DFT results

1. orthorhombic PdAuPb8 (space group C222): GGA-PBE (remark: doubtful) N(E) within ~0.2 eV of E_F 0.559 states/eV per atom
2. rhombohedral TiTaCSi (space group R3m): r2SCAN meta-GGA N(E) within ~0.2 eV of E_F 0.569 states/eV per atom, Fermi velocity averaged over the Fermi surface 4.565 10⁵ m/s
3. monoclinic Ir5CoSi2Ge (space group Pm): GGA-PBEsol N(E) within ~0.2 eV of E_F 0.785 states/eV per atom, spin polarization ratio near the Fermi energy 1.31 %, maximum spin magnetic moment on a single atom 0.886 Bohr magnetons
4. AgF (space group Pm-3m): r2SCAN meta-GGA (remark: doubtful) N(E) within ~0.2 eV of E_F 0.041 states/eV per atom